DFT results

At the r2SCAN+SOC level, rhombohedral SrBaBr4 (#166) shows a valence spin splitting of 0.00 meV, a valence spin splitting coefficient α of 0.00 eV Å, a conduction spin splitting of 0.00 meV and a conduction spin splitting coefficient α of 0.00 eV Å.
According to r2SCAN+SOC, triclinic C28H24O4S4 (#2) has a valence spin splitting of 0.00 meV, a valence spin splitting coefficient α of 0.00 eV Å, a conduction spin splitting of 0.00 meV and a conduction spin splitting coefficient α of 0.00 eV Å.
According to r2SCAN+SOC, monoclinic CdGe2Br6 (#12) has a valence spin splitting of 0.00 meV, a valence spin splitting coefficient α of 0.00 eV Å, a conduction spin splitting of 0.00 meV and a conduction spin splitting coefficient α of 0.00 eV Å.
According to r2SCAN+SOC, orthorhombic V2O8S (#62) has a valence spin splitting of 0.00 meV, a valence spin splitting coefficient α of 0.00 eV Å, a conduction spin splitting of 0.00 meV and a conduction spin splitting coefficient α of 0.00 eV Å.
At the r2SCAN+SOC level, rhombohedral NiSr4O6 (#167) shows a valence spin splitting of 0.00 meV, a valence spin splitting coefficient α of 0.00 eV Å, a conduction spin splitting of 0.00 meV and a conduction spin splitting coefficient α of 0.00 eV Å.
At the r2SCAN+SOC level, monoclinic CdTl2Rb2Br6 (#12) shows a valence spin splitting of 0.00 meV, a valence spin splitting coefficient α of 0.00 eV Å, a conduction spin splitting of 0.00 meV and a conduction spin splitting coefficient α of 0.00 eV Å.
According to r2SCAN+SOC, monoclinic C18H20N2O6S2 (#5) has a valence spin splitting of 0.00 meV and a conduction spin splitting of 0.00 meV.
At the r2SCAN+SOC level, Mg2Sn3O8 (C2/m) shows a valence spin splitting of 0.00 meV, a valence spin splitting coefficient α of 0.00 eV Å, a conduction spin splitting of 0.00 meV and a conduction spin splitting coefficient α of 0.00 eV Å.
According to r2SCAN+SOC, rhombohedral W3HfTl2O12 (#166) has a valence spin splitting of 0.00 meV, a valence spin splitting coefficient α of 0.00 eV Å, a conduction spin splitting of 0.00 meV and a conduction spin splitting coefficient α of 0.00 eV Å.
At the r2SCAN+SOC level, C12H4B2Br2Cl4 (C2/c) shows a valence spin splitting of 0.00 meV, a valence spin splitting coefficient α of 0.00 eV Å, a conduction spin splitting of 0.00 meV and a conduction spin splitting coefficient α of 0.00 eV Å.
At the r2SCAN+SOC level, trigonal AlScAg2O4 (#164) shows a valence spin splitting of 0.00 meV, a valence spin splitting coefficient α of 0.00 eV Å, a conduction spin splitting of 0.00 meV and a conduction spin splitting coefficient α of 0.00 eV Å.
At the r2SCAN+SOC level, tetragonal PtK3F7 (#127) shows a valence spin splitting of 0.00 meV, a valence spin splitting coefficient α of 0.00 eV Å, a conduction spin splitting of 0.00 meV and a conduction spin splitting coefficient α of 0.00 eV Å.
At the r2SCAN+SOC level, monoclinic In2Ag2GeO6 (#12) shows a valence spin splitting of 0.00 meV, a valence spin splitting coefficient α of 0.00 eV Å, a conduction spin splitting of 0.00 meV and a conduction spin splitting coefficient α of 0.00 eV Å.
At the r2SCAN+SOC level, rhombohedral MgAg2SrCl6 (#146) shows a valence spin splitting of 0.00 meV, a valence spin splitting coefficient α of 0.06 eV Å and a conduction spin splitting of 0.00 meV.
At the r2SCAN+SOC level, cristobalite-type GeO2 (#92) shows a valence spin splitting of 0.00 meV and a conduction spin splitting of 0.00 meV.
At the r2SCAN+SOC level, orthorhombic C6H4N2O5 (#19) shows a valence spin splitting of 1 meV and a conduction spin splitting of 0.00 meV.
At the r2SCAN+SOC level, rhombohedral MgCa4Te5 (#166) shows a valence spin splitting of 0.00 meV, a valence spin splitting coefficient α of 0.00 eV Å, a conduction spin splitting of 0.00 meV and a conduction spin splitting coefficient α of 0.00 eV Å.
At the r2SCAN+SOC level, triclinic C12H14I2N2O8 (#2) shows a valence spin splitting of 0.00 meV, a valence spin splitting coefficient α of 0.00 eV Å, a conduction spin splitting of 0.00 meV and a conduction spin splitting coefficient α of 0.00 eV Å.
According to r2SCAN+SOC, C5H6FN3O3 (P21/m) has a valence spin splitting of 0.00 meV, a valence spin splitting coefficient α of 0.00 eV Å, a conduction spin splitting of 0.00 meV and a conduction spin splitting coefficient α of 0.00 eV Å.
According to r2SCAN+SOC, trigonal Ag3YSe3 (#162) has a valence spin splitting of 0.00 meV, a valence spin splitting coefficient α of 0.00 eV Å, a conduction spin splitting of 0.00 meV and a conduction spin splitting coefficient α of 0.00 eV Å.
At the r2SCAN+SOC level, monoclinic C8H24Cl2N2Si4 (#14) shows a valence spin splitting of 0.00 meV, a valence spin splitting coefficient α of 0.00 eV Å, a conduction spin splitting of 0.00 meV and a conduction spin splitting coefficient α of 0.00 eV Å.
According to r2SCAN+SOC, triclinic C8H7Br3N2O3 (#2) has a valence spin splitting of 0.00 meV, a valence spin splitting coefficient α of 0.00 eV Å, a conduction spin splitting of 0.00 meV and a conduction spin splitting coefficient α of 0.00 eV Å.
At the r2SCAN+SOC level, orthorhombic C3H7NO4 (#33) shows a valence spin splitting of 2 meV and a conduction spin splitting of 0.00 meV.
At the r2SCAN+SOC level, monoclinic C4H10ClF2N (#14) shows a valence spin splitting of 0.00 meV, a valence spin splitting coefficient α of 0.00 eV Å, a conduction spin splitting of 0.00 meV and a conduction spin splitting coefficient α of 0.00 eV Å.
At the r2SCAN+SOC level, CsScP2Se4S3 (C2) shows a valence spin splitting of 62 meV and a conduction spin splitting of 3 meV.
At the r2SCAN+SOC level, C10H16Cl2N4O3 (P-1) shows a valence spin splitting of 0.00 meV, a valence spin splitting coefficient α of 0.00 eV Å, a conduction spin splitting of 0.00 meV and a conduction spin splitting coefficient α of 0.00 eV Å.
At the r2SCAN+SOC level, monoclinic C13H18BF4NO2 (#4) shows a valence spin splitting of 0.00 meV and a conduction spin splitting of 0.00 meV.
At the r2SCAN+SOC level, monoclinic YTl3I6 (#5) shows a valence spin splitting of 19 meV, a valence spin splitting coefficient α of 0.28 eV Å, a conduction spin splitting of 0.00 meV and a conduction spin splitting coefficient α of 0.11 eV Å.
According to r2SCAN+SOC, Rb2Ca2S3O12 langbeinite has a valence spin splitting of 4 meV and a conduction spin splitting of 0.00 meV.
According to r2SCAN+SOC, cubic MgRa2PoO6 (#225) has a valence spin splitting of 0.00 meV, a valence spin splitting coefficient α of 0.00 eV Å, a conduction spin splitting of 0.00 meV and a conduction spin splitting coefficient α of 0.00 eV Å.
At the r2SCAN+SOC level, GaCl (C2/m) shows a valence spin splitting of 0.00 meV, a valence spin splitting coefficient α of 0.00 eV Å, a conduction spin splitting of 0.00 meV and a conduction spin splitting coefficient α of 0.00 eV Å.
According to r2SCAN+SOC, monoclinic Ti4Tl2O9 (#12) has a valence spin splitting of 0.00 meV, a valence spin splitting coefficient α of 0.00 eV Å, a conduction spin splitting of 0.00 meV and a conduction spin splitting coefficient α of 0.00 eV Å.